First-principles data

decomposition of surface-bound CFCO to surface-bound CCO and fluorine adatom on Cu(111) by rev-vdW-DF2 -> breaking C-F bond distance at the TS 1.78 Å, absolute value of the transition-state imaginary frequency, frozen slab 393 1/cm, net Bader charge of the adsorbate at the transition state -0.76 e, ZPE difference between transition state and initial state -0.02 eV